Calculated properties

## CaScHf2N4 (Imma)
DFT-PBEsol results
θ_D from the mean sound velocity: 625.9 K

## BaWN3(010) surface (C2/m), thickness t = 5.8 Å
DFT (r2SCAN) results
surface formation energy: 0.90 J/m²

## strontium nickelate(10-10) surface (P63mc), thickness t = 13.9 Å
hybrid DFT (HSE06) results
calculated electronic band gap: 3.15 eV

## Ti5Sn3 (P63/mcm), Cd_{Sn}, site fraction 1/12
DFT (r2SCAN) results
mean density of states in a window of roughly ±0.4 eV centred on E_F: 0.838 states/eV per atom

## AuCu3Al2 (I41/amd)
DFT (r2SCAN) results
V/N: 13.4 Å3/atom

## Zr4Ti3N7 (P-1), Ti_{Zr}^0 (site 1 of 2), calculated in a cell of 28 atoms
DFT (r2SCAN) results
mean radial shift ⟨Δr⟩ of the defect's first neighbours (negative if inward): -0.049 Å
largest atomic shift in the host crystal: 0.096 Å

## Mn4CuS8 (F-43m)
DFT-PBEsol results
remark: not the ground state
magnetization M: 0.38 μ_B/atom

## Zr2Ag3 (I4/mmm)
DFT-PBEsol results
remark: without LO-TO splitting
highest-frequency Γ mode without LO–TO splitting: 218 cm⁻¹

## La3AuGa2 (P4/mmm), (110) surface, 10.6 Å film
DFT-PBEsol results
mean density of states in a window of roughly ±0.2 eV centred on E_F: 0.994 states/eV per atom

## Fr2PtH2 (I4/mmm)
hybrid DFT (HSE06) results
electron effective mass m*: 0.33 m_e

## ordered Mg1.5Zn0.5SnO4 (Imm2), Zn_{Sn}^0, calculated in a cell of 28 atoms
DFT (r2SCAN) results
mean radial shift ⟨Δr⟩ of the defect's first neighbours (negative if inward): -0.014 Å
largest atomic shift in the host crystal: 0.054 Å

## Ni3PdCu (Cmcm)
MACE-MPA-0 (machine-learned potential) results
V/N: 12.1 Å3/atom

## Cu5Ge (C2/m), (100) surface, 15.3 Å film
SG4 results
mean density of states in a window of roughly ±0.2 eV centred on E_F: 0.280 states/eV per atom

## Mo2GaC, thin film exposing the (10-10) face, approximately 8 Å thick
hybrid DFT (HSE06) results
work function Φ: 4.21 eV

## Ti4IrCu, thin film exposing the (110) face, t ≈ 8 Å, outermost Cu atoms replaced with Ag
hybrid DFT (HSE06) results
mean density of states in a window of roughly ±0.2 eV centred on E_F: 0.536 states/eV per atom
spin polarization P close to the Fermi level: 2.65 %
maximum atom-resolved spin moment: 1.315 Bohr magnetons

## HfZrSe2Te2 (P3m1), In substituting for Zr (site 1 of 2), 1 in 6
rev-vdW-DF2 results
mean density of states in a window of roughly ±0.4 eV centred on E_F: 0.256 states/eV per atom

## Zr6FeCo5 (Cmmm)
PET-OMat-S (machine-learned potential) results
lowest ω_opt(Γ) (< 0 if imaginary): 89.05 cm⁻¹

## Y3SbO6 (R-3)
DFT (r2SCAN) results
unit-cell parameter a: 9.630 Å
lattice parameter c: 11.34 Å
ρ_calc: 5.300 g/cc
mean nearest-neighbour (NN) spacing: 2.247 Å
mean Sb–neighbor distance (6 nearest neighbors): 2.289 Å

## MnAl12 (Im-3), Sn_{Al}, site fraction 1/24
DFT (LDA) results
remark: doubtful: it includes the strain energy of another functional's geometry
substitutional energy: 0.68 eV

## Ba2Pd4Sn3Bi (P-4m2), Cd_{Sn} (4-fold site), site fraction 1/9
hybrid DFT (HSE06) results
mean density of states in a window of roughly ±0.4 eV centred on E_F: 0.391 states/eV per atom

## La4YSn3(101) surface (I4/mcm), thickness t = 11.1 Å
WC results
mean density of states in a window of roughly ±0.2 eV centred on E_F: 1.174 states/eV per atom

## distrontium stannate (P42/ncm), Ga_{Sn}, site fraction 1/4
DFT (r2SCAN) results
unit-cell parameter a: 5.713 Å
lattice parameter c: 12.51 Å
doped-site bond distance d_avg, averaged over the 6 nearest neighbours: 1.986 Å
volumetric strain based on volume per atom: -1.980 %

## ordered Ga0.875Al0.125Se0.625S0.375 (P3m1), Ge_{Ga} (site 4 of 7), site fraction 1/21
HSE06+D3(BJ) results
remark: doubtful
M_tot per cell: 1 Bohr magnetons

## NaMg2InSe4(100) surface (I-42m), thickness t = 6.2 Å
hybrid DFT (HSE06) results
mean nearest-neighbour (NN) spacing: 2.535 Å
slab thickness between the outermost nuclei: 6.133 Å
shortest nearest-neighbor distance: 2.447 Å

## YPd6Sb4 (P-6m2), neutral Sb vacancy (6-fold site), 33-atom cell, from the pure elements
r2SCAN+D3(BJ) results
remark: doubtful: it includes the strain energy of another functional's geometry
formation energy: 1.57 eV

## MnIr5 (Cmmm)
SevenNet-l3i5 (machine-learned potential) results
remark: without LO-TO splitting
highest-frequency Γ mode without LO–TO splitting: 211 cm⁻¹

## La4AuBr5 (C2/m)
DFT (r2SCAN) results
V/N: 35.0 Å3/atom

## K4AgAu3Zr2S8 (C2)
PET-OMat-S (machine-learned potential) results
heat of formation: -0.98 eV atom⁻¹

## YScC3N6 (Cm)
DFT (r2SCAN) results
electron effective mass m*: 0.93 m_e

## Y5Ni2Te (Fmmm), Se_{Te}, site fraction 1/4
vdW-DF-cx results
mean density of states in a window of roughly ±0.4 eV centred on E_F: 0.993 states/eV per atom

## ordered Mg0.5Zn0.5La (P4/mmm)
DFT-PBEsol results
second-order elastic constant C13: 36.17 GPa
second-order elastic constant C33: 49.68 GPa
second-order elastic constant C44: 38.71 GPa
Poisson's ratio (Hill): 0.284
polycrystalline P-wave velocity: 3.591 km/s
aggregate shear-wave velocity V_S: 1.972 km/s

## La2Cu2Ga (P4/mbm), (101) surface, 3.5 Å film
optB86b-vdW results
remark: doubtful: it includes the strain energy of another functional's geometry
surface formation energy: 1.20 J/m²